DFT results

## an extra In atom in hydrogenated amorphous silicon nitride (SiN:H) with 20% H, charge +3, mean over cells' lowest sites
DFT-r2SCAN results
remark: this method missed its lab check; the glass is a bond-switching model; the guest binds to a flaw of the glass in some cells
separation of the indium atom from its closest neighbor: 2.12 Å

## aluminum (Fm-3m), substitutional In (Al site) at the 1/2⟨110⟩ dislocation of edge character, b = 1/2⟨110⟩, line direction ⟨112⟩, slip plane (111), defect spacing of 9.8 Å along the line
DFT-PBEsol results
bulk value of the shortest In bond length: 2.91 Å
q_Löwdin(In), bulk: -0.09 e

## an extra In atom in hydrogenated amorphous silicon carbonitride (SiCN:H) with 39% H, charge +1, mean over cells' lowest sites
DFT-r2SCAN results
remark: this method missed its lab check; the glass is a bond-switching model
separation of the indium atom from its closest neighbor: 2.50 Å

## interstitial In atom in sp²-bonded a-BN, charge state q = +1, lowest-energy site per supercell, averaged over supercells
DFT-r2SCAN results
remark: this method missed its lab check; the glass is a bond-switching model
separation of the indium atom from its closest neighbor: 2.53 Å

## silicon (Fd-3m), Si-site In impurity at the 30-degree Shockley partial dislocation, Burgers vector 1/6⟨112⟩, line along ⟨110⟩, glide plane (111), core structure: glide set, with its core atoms paired along the line, one defect per 15.4 Å of line
DFT-r2SCAN results
dNN(In), bulk, q = -1: 2.51 Å
net charge on the indium atom from Löwdin population analysis, for the bulk defect with total charge -1: -0.07 e

## additional indium atom in the amorphous Si2N2O matrix, charge state q = 0, lowest-energy site per supercell, averaged over supercells
DFT-r2SCAN results
remark: this method missed its lab check; a learned potential made the glass; charge or spin leaves the guest in some cells; the guest binds to a flaw of the glass in some cells
separation of the indium atom from its closest neighbor: 2.53 Å

## an extra In atom in organosilicate glass (SiCOH) with one methyl group to each Si, charge +2, mean over cells' lowest sites
DFT-r2SCAN results
remark: this method missed its lab check; the glass is a bond-switching model
separation of the indium atom from its closest neighbor: 2.31 Å

## gallium(III) nitride (P6_3mc), substitutional In on the Ga site at a pure-edge threading dislocation (b = a), Burgers vector 1/3⟨11-20⟩, line along [0001], glide plane (1-100), core structure: 5/7 ring, one defect per 10.4 Å of line
DFT-r2SCAN results
In nearest-neighbour distance at the dislocation core (q = 0): 2.16 Å
Löwdin atomic charge of In at the dislocation core (defect charge state 0): 0.99 e
separation between the most favourable binding site and the centre of the dislocation core in charge state 0: 3.7 Å
excess Voronoi volume, in the undecorated dislocation core, of the lowest-energy site for defect charge 0: 14.3 %

## one extra In atom in porous carbon-doped silicon oxide (SiCOH) with two methyl groups for each three Si, charge state q = 0, lowest-energy site per supercell, averaged over supercells
DFT-r2SCAN results
remark: this method missed its lab check; the glass is a bond-switching model
separation of the indium atom from its closest neighbor: 2.91 Å

## additional indium atom in the amorphous Si3N4 matrix, charge state q = +3, lowest-energy site per supercell, averaged over supercells
DFT-r2SCAN results
remark: this method missed its lab check; a learned potential made the glass; the guest binds to a flaw of the glass in some cells
separation of the indium atom from its closest neighbor: 2.08 Å

## W (Im-3m), In on W's site at the 1/2⟨111⟩ edge dislocation, Burgers vector 1/2⟨111⟩, line along ⟨112⟩, glide plane (110), one defect per 7.7 Å of line
DFT-PBEsol results
bulk value of the shortest In bond length: 2.79 Å
q_Löwdin(In), bulk: -0.77 e

## interstitial In atom in fluorinated silicate glass (SiOF) containing 7% F, charge state q = +3, lowest-energy site per supercell, averaged over supercells
DFT-r2SCAN results
remark: this method missed its lab check; the glass is a bond-switching model
separation of the indium atom from its closest neighbor: 2.15 Å